formula  system  functional  result
third transition state in the aqueous cleavage of the Ge-O bond of Ge(OH)F2-OSiH3 (a cluster model of SiGe's oxide) by acid hydrolysis with H3O⁺  3 further explicit waters, etchant at 1 mol/L, associative path; at this point: H transfer  ωB97M-V/SMD//B3LYP-D4  WBI(Ge–O_leaving) 0.48; IAO charge on the central Ge atom 1.84 e; net atomic charge of the leaving O from IAO population analysis -0.89 e
intermediate 1 in the scission of the Ge-O bond of GeO<sub>2</sub> (cluster model Ge(OH)<sub>3</sub>-OGe(OH)<sub>3</sub>) by HF in an aqueous medium  1 further explicit water, etchant at 1 mol/L, associative path; at this point: adduct  ωB97M-V/SMD//B3LYP-D4  WBI(Ge–O_leaving) 0.59; IAO charge on the central Ge atom 1.77 e; net atomic charge of the leaving O from IAO population analysis -0.96 e; Wiberg bond order (WBO) of the new germanium–fluorine bond 0.47
the first transition state in the aqueous cleavage of the Ge-O bond of Ge(OH)3-OSiH3 (a cluster model of SiGe's oxide) by F⁻  1 further explicit water, etchant at 1 mol/L, associative path; at this point: Ge-F forms  ωB97M-V/SMD//B3LYP-D4  WBI(Ge–O_leaving) 0.71; IAO charge on the central Ge atom 1.76 e; net atomic charge of the leaving O from IAO population analysis -0.99 e; Wiberg index for the partially formed Ge-F bond 0.11
the fourth intermediate in the aqueous cleavage of the Ge-O bond of Ge(OH)F2-OSiH3 (a cluster model of SiGe's oxide) by OH⁻  3 further explicit waters, etchant at 1 mol/L, associative path; at this point: adduct  ωB97M-V/SMD//B3LYP-D4  WBI(Ge–O_leaving) 0.28; IAO charge on the central Ge atom 1.75 e; net atomic charge of the leaving O from IAO population analysis -0.84 e
the first transition state in the aqueous cleavage of the Ge-O bond of Ge(OH)3-OSiH3 (a cluster model of SiGe's oxide) by acid hydrolysis with H3O⁺  1 further explicit water, etchant at 1 mol/L, associative path; at this point: Ge-O forms and H transfer  ωB97M-V/SMD//B3LYP-D4  WBI(Ge–O_leaving) 0.69; IAO charge on the central Ge atom 1.77 e; net atomic charge of the leaving O from IAO population analysis -0.99 e; Wiberg index for the partially formed Ge-O bond 0.18